Computed values

We ran DFT (PBE) on Sm₄Mn₃Sb₈ in I4̄2m, #121 and found that its volume is 26.0 Å³/atom. When half-Heusler YNiBi in F4̄3m, #216 (-1.5% biaxial strain in the (001) plane) is calculated with r²SCAN+rVV10, the volume is 21.6 Å³/atom.